Calculated properties

r²SCAN gives ZnMgO₂ in P4/nmm, #129 (at 4.5 GPa) a mean lattice thermal conductivity at 300 K of 18.75 W/(m K), a lattice thermal conductivity across the c axis at 300 K of 20.62 W/(m K) and a mean lattice thermal conductivity at 300 K with a single isotope of each element of 19.19 W/(m K).
r2SCAN+D4 predicts that BaSrB2O5 in P1 (remark: doubtful: it includes the strain energy of another functional's geometry) has a formation energy of -3.03 eV per atom.
r²SCAN predicts that Mg4HgTe5 in R3m has a density of 4.553 g/cm³, a mean distance to the nearest neighbour of 2.805 Å, a lattice constant a of 4.594 Å, a lattice constant c of 56.03 Å and a mean distance from the Mg site to its 4 nearest neighbours of 2.803 Å.
GGA-PBEsol predicts that Ta₂MgS₆ in C2/m, #12 has a volume of 25.0 Å³ per atom.